Calculated properties

[hybrid DFT (HSE06)] monoclinic InSbF6 [C2/m, #12] (remark: doubtful: the cell may not be fully relaxed): theoretical direct band gap = 4.791 eV, hole effective mass m_h* harmonically averaged over directions = 1.052 m₀
[r2SCAN+rVV10] monoclinic SnAs (tin arsenide) [C2/m, #12]: theoretical direct band gap = 0.254 eV